With r2SCAN+rVV10, we obtain for Ba4MnAs4 in P42/nmc a site moments (Mn) of 3.47 μB and a site moments (As) of -0.12 μB. With DFT-r2SCAN, we obtain for InY3O in #129 a nearest neighbours (Y–O) of 2.24 Å, a nearest neighbours (Y–In) of 3.24 Å and a nearest neighbours (Y–Y) of 3.24 Å. With r2SCAN shifted to the HSE06 gap, we obtain for VLa3SrO8 in #63 a refractive index at long wavelengths of 1.97, an electronic permittivity of 3.88, a refractive index at 589 nm of 2.01, a birefringence at long wavelengths of 0.025, a birefringence at 589 nm of 0.027 and a Abbe number of 32. With DFT-r2SCAN, we obtain for Ru2Sc2C3 in #12 a reflectance (450 nm) of 46 %, a reflectance (550 nm) of 49 %, a reflectance (633 nm) of 49 % and a reflectance (650 nm) of 49 %. Calculations on Ca2Pd3Al5 in Ibam with DFT-r2SCAN yield a reflectance (450 nm) of 46 %, a reflectance (550 nm) of 58 %, a reflectance (633 nm) of 66 % and a reflectance (650 nm) of 67 %. Calculations on MoV4S8 in #194 with DFT-r2SCAN yield a log moment slope with log volume of 8.09 and a hydrostatic bulk modulus of 77.1 GPa. Calculations on Zn6YSr2 in #191 with DFT-r2SCAN yield a volume of 23 Å³ per atom. Calculations on ZnPdRh2Sc4 in #166 with DFT-r2SCAN yield a width of hyperbolic range of 0.00 eV and a mean interband ε2 from 800 to 2500 nm of 31. Calculations on InTl2Fr in #11 with DFT-r2SCAN yield a width of hyperbolic range of 0.44 eV and a mean interband ε2 from 800 to 2500 nm of 28. With DFT-r2SCAN, we obtain for SrAu10Ga2 in Fmmm a unscreened plasma energy of free electrons of 4.90 eV, a least unscreened plasma energy over polarisations of 4.15 eV, a plasmonic quality −ε1/ε2 at 633 nm of 1.0, a sunlight absorbed by an opaque piece of 27 %, a daylight through a 10 nm film of 28 % and a width of hyperbolic range of 0.00 eV. With DFT-r2SCAN, we obtain for Au2Ag5Ba4 in #10 a plasma frequency of 2.17 eV, a rms Fermi velocity of 5.04 ×10⁵ m/s, a resistivity times mean free path of 60.8 ×10⁻¹⁶ Ω m², a lowest plasma frequency of 1.56 eV, a highest plasma frequency of 2.86 eV and a resistivity times mean free path along best axis of 38.1 ×10⁻¹⁶ Ω m². Calculations on In3La7N2 in #65 with DFT-r2SCAN yield a formation energy of -0.9 eV per atom. With DFT-r2SCAN, we obtain for InPt4Ti3 in #51 a states at Fermi level with spin-orbit coupling of 0.66 per eV per atom. With DFT-r2SCAN, we obtain for Ti2MnLi2S6 in #12 a volume of 18 Å³ per atom. With DFT-r2SCAN, we obtain for RhPtO4 in #65 a density of 9.42 g/cm³. Calculations on ZnCu2Sc in #225 with DFT-r2SCAN yield a formation energy of -0.3 eV per atom. Calculations on PtIrLa4 in #12 with DFT-r2SCAN yield a states at the Fermi level of 0.94 per eV per atom. With r2SCAN shifted to the HSE06 gap, we obtain for K2B4O9H4 in #60 a refractive index at 589 nm (along a) of 1.52, a refractive index at 589 nm (along b) of 1.49 and a refractive index at 589 nm (along c) of 1.53. Calculations on Tl2Cu(SeO4)2·6H2O in P21/c with DFT-r2SCAN yield an elastic constant (C46) of 0.5 GPa. With DFT-r2SCAN, we obtain for Mn8MoSc3 in #1 an electrons per atom (filled shells, Sc 3d) of 1.9, a band centre from the Fermi level (filled shells, Sc 3d) of -1.54 eV, an electrons per atom (filled shells, Mo 4d) of 5.6, a band centre from the Fermi level (filled shells, Mo 4d) of -1.54 eV, an electrons per atom (filled shells, Mn 3d) of 5.6 and a band centre from the Fermi level (filled shells, Mn 3d) of -2.93 eV. Calculations on UHo3Rb3S8 in #166 with r2SCAN+rVV10 yield an electron effective mass of 4.70 electron masses. Calculations on La4ZrN5 in I4 with DFT-r2SCAN yield a width of hyperbolic range of 0.00 eV and a mean interband ε2 from 800 to 2500 nm of 2.7. With r2SCAN + SOC, we obtain for FrRb5F6 in C2/m a valence spin splitting of 0.00 meV, a valence spin splitting coefficient α of 0.00 eV Å, a conduction spin splitting of 0.00 meV and a conduction spin splitting coefficient α of 0.00 eV Å. Calculations on Sn4PdRh3Sr2 in #115 with DFT-r2SCAN yield an interband ε2 (3 eV) of 6.5 and an interband ε2 (5 eV) of 6.5. With DFT-r2SCAN, we obtain for Co3Nb in #194 a log moment slope with log volume of 3.20 and a hydrostatic bulk modulus of 192 GPa. Calculations on CoNi3Se6 in #146 with DFT-r2SCAN yield a magnetisation of 0.061 T and a spin polarisation at Fermi level of -16 %. Calculations on HfO2 in P42/nmc with DFT-r2SCAN yield a quadrupole coupling size (O) of 0.532 MHz and a highest NQR line (O) of 0.158 MHz. With DFT-r2SCAN, we obtain for Be2EuP2 in #164 a states at the Fermi level of 0.21 per eV per atom. With r2SCAN+rVV10, we obtain for PaLaSr2As4 in #10 an electron effective mass of 0.50 electron masses. With DFT-HSE06, we obtain for RhLa2SrO6 in #14 a computed band gap of 1.7 eV. Calculations on Pt3MnCa2Ge4 in #115 with DFT-r2SCAN yield a quadrupole coupling size (Mn) of 12.4 MHz and a highest NQR line (Mn) of 3.71 MHz. Calculations on rhombohedral lanthanum ferrite in #167 with DFT-r2SCAN yield a mean spins with what they induce (Fe) of 4.7 μB.